{"compound": "sodium lithium copper carbide Na2LiCu3C6", "space_group": "R32, no. 155", "method": "PET-OMat-S+D3(BJ) (machine-learned potential)", "minimum optical phonon frequency ω_min at the Γ point (imaginary modes negative) [cm-1]": 54.43}
{"compound": "HfPdNiAl", "space_group": "F-43m", "method": "HISS", "minimum optical phonon frequency ω_min at the Γ point (imaginary modes negative) [cm-1]": 63.87}
{"compound": "indium chromium nickel selenide InCr4NiSe8", "space_group": "F-43m, no. 216", "method": "MACE-MPA-0 (machine-learned potential)", "minimum optical phonon frequency ω_min at the Γ point (imaginary modes negative) [cm-1]": 76.91}
{"compound": "manganese zinc carbide Mn2ZnC", "space_group": "R-3m, no. 166", "method": "PET-OMat-S (machine-learned potential)", "minimum optical phonon frequency ω_min at the Γ point (imaginary modes negative) [cm-1]": 119.4}
{"compound": "Zr2VNi4Si4", "space_group": "Imm2", "method": "MACE-MPA-0 (machine-learned potential)", "minimum optical phonon frequency ω_min at the Γ point (imaginary modes negative) [cm-1]": 111.5}
{"compound": "strontium magnesium chloride Sr2MgCl6", "space_group": "C2/m, no. 12", "method": "rev-vdW-DF2", "minimum optical phonon frequency ω_min at the Γ point (imaginary modes negative) [cm-1]": 55.97}
{"compound": "intermetallic NbAu2Zn", "space_group": "Fm-3m, no. 225", "method": "DFT-PBEsol", "minimum optical phonon frequency ω_min at the Γ point (imaginary modes negative) [cm-1]": 95.84}
{"compound": "beryllium cadmium telluride Be4CdTe5", "space_group": "I-4m2, no. 119", "method": "GFN1-xTB (tight binding)", "minimum optical phonon frequency ω_min at the Γ point (imaginary modes negative) [cm-1]": 47.10}
{"compound": "C10H7As3", "space_group": "P-1, no. 2", "method": "rVV10", "minimum optical phonon frequency ω_min at the Γ point (imaginary modes negative) [cm-1]": 28.13}
{"compound": "Al2CF2", "space_group": "R-3m", "method": "SevenNet-l3i5+D3(BJ) (machine-learned potential)", "remark": "doubtful: it relaxed to a cell whose proportions differ from the given one's by over 8%", "minimum optical phonon frequency ω_min at the Γ point (imaginary modes negative) [cm-1]": 187.8}
{"compound": "C2H5F6N2Bi", "space_group": "P21/c", "method": "rVV10", "minimum optical phonon frequency ω_min at the Γ point (imaginary modes negative) [cm-1]": 28.78}
{"compound": "intermetallic Y2TiIr3", "space_group": "P4/mmm, no. 123", "method": "DFT-PBEsol", "minimum optical phonon frequency ω_min at the Γ point (imaginary modes negative) [cm-1]": 60.32}
{"compound": "Zn2PAs3", "space_group": "Cmc21, no. 36", "method": "PET-OMAD-S (machine-learned potential)", "minimum optical phonon frequency ω_min at the Γ point (imaginary modes negative) [cm-1]": 44.50}
{"compound": "intermetallic Ag2CoAu9", "space_group": "C2/m, no. 12", "method": "MACE-MPA-0 (machine-learned potential)", "minimum optical phonon frequency ω_min at the Γ point (imaginary modes negative) [cm-1]": 39.81}
{"compound": "α-NbO2", "system": "+1% (001) biaxial strain, out-of-plane dimension fixed", "method": "DFT-PBEsol", "minimum optical phonon frequency ω_min at the Γ point (imaginary modes negative) [cm-1]": 72.10}
{"compound": "platinum silicide Pt7Si", "space_group": "Fm-3m, no. 225", "method": "GFN1-xTB (tight binding)", "minimum optical phonon frequency ω_min at the Γ point (imaginary modes negative) [cm-1]": -160.5}
{"compound": "yttrium gold silicide YAuSi", "space_group": "P63/mmc, no. 194", "method": "DFT-HSE06", "minimum optical phonon frequency ω_min at the Γ point (imaginary modes negative) [cm-1]": -46.18}
{"compound": "PbFI", "system": "two-dimensional (2D) nanosheet, in-plane uniaxial ε = +2%, ⊥ shortest lattice translation", "method": "DFT-HSE06", "minimum optical phonon frequency ω_min at the Γ point (imaginary modes negative) [cm-1]": 21.29}
{"compound": "intermetallic Pd2Cu2Sn", "space_group": "C2/m, no. 12", "method": "DFT-PBEsol", "minimum optical phonon frequency ω_min at the Γ point (imaginary modes negative) [cm-1]": 99.45, "reflectivity at 589 nm [%]": 58.28, "refractive index n (λ = 589 nm)": 1.742, "589 nm extinction coefficient": 3.031, "refractive index n (λ = 193 nm)": 1.571, "193 nm extinction coefficient": 1.778}
{"compound": "C12Cl8N4S2", "space_group": "C2/m", "method": "rVV10", "minimum optical phonon frequency ω_min at the Γ point (imaginary modes negative) [cm-1]": -79.04}
{"compound": "CsGeBiBr6", "space_group": "P312", "method": "PET-OMAD-S (machine-learned potential)", "minimum optical phonon frequency ω_min at the Γ point (imaginary modes negative) [cm-1]": 18.58}
{"compound": "intermetallic Pt2Co4Pd", "space_group": "R3m, no. 160", "method": "EAM (force field)", "minimum optical phonon frequency ω_min at the Γ point (imaginary modes negative) [cm-1]": 44.20}
{"compound": "cobalt rhodium arsenide CoRhAs2", "space_group": "P-3m1, no. 164", "method": "DFT-PBEsol", "minimum optical phonon frequency ω_min at the Γ point (imaginary modes negative) [cm-1]": 99.03}
{"compound": "Mn2GeIn", "space_group": "P4/mmm, no. 123", "method": "DFT (LDA)", "minimum optical phonon frequency ω_min at the Γ point (imaginary modes negative) [cm-1]": 104.3}
{"compound": "CmPt2", "space_group": "Fd-3m, no. 227", "system": "pressurized to 3 GPa", "method": "DFT-r2SCAN", "minimum optical phonon frequency ω_min at the Γ point (imaginary modes negative) [cm-1]": 43.41}
{"compound": "C28H16N2", "space_group": "C2/c, no. 15", "system": "pressurized to 3 GPa", "method": "PET-MAD-S 1.6+D3(BJ) (machine-learned potential)", "minimum optical phonon frequency ω_min at the Γ point (imaginary modes negative) [cm-1]": 18.28}
{"compound": "intermetallic Co3NiCu2", "space_group": "P4mm, no. 99", "method": "EAM (force field)", "minimum optical phonon frequency ω_min at the Γ point (imaginary modes negative) [cm-1]": 94.48}
{"compound": "Li2HgGeS2Se2", "space_group": "Fmm2", "method": "PET-MAD-S 1.6 (machine-learned potential)", "minimum optical phonon frequency ω_min at the Γ point (imaginary modes negative) [cm-1]": 44.53}
{"compound": "Cd4Hg2S3Se3", "space_group": "P3m1, no. 156", "method": "Stillinger-Weber (force field)", "minimum optical phonon frequency ω_min at the Γ point (imaginary modes negative) [cm-1]": 31.29}
{"compound": "intermetallic Ta2W7", "space_group": "P-3m1, no. 164", "method": "PET-OMat-S (machine-learned potential)", "minimum optical phonon frequency ω_min at the Γ point (imaginary modes negative) [cm-1]": 104.8}
{"compound": "niobium titanium telluride NbTi2Te6", "space_group": "C2/m, no. 12", "method": "rVV10", "minimum optical phonon frequency ω_min at the Γ point (imaginary modes negative) [cm-1]": 60.21}
{"compound": "In4B3P7", "space_group": "Imm2, no. 44", "method": "PET-MAD-S 1.6 (machine-learned potential)", "minimum optical phonon frequency ω_min at the Γ point (imaginary modes negative) [cm-1]": 54.64}